DFT results

| formula | system | method | Ru-O separation at the saddle point for the dissociating bond [Å] | magnitude of the TS imaginary frequency with the slab atoms held fixed [cm-1] | net charge on the adsorbate at the saddle point (Bader partitioning) [e] | ΔZPE‡ (forward) [eV] |
|---|---|---|---|---|---|---|
| reaction RuO(chd)* → Ru(chd)* + O* on Ru(10-15) | chd: 1,3-cyclohexadiene | rev-vdW-DF2 | 2.38 | 173 | -0.94 | 0.01 |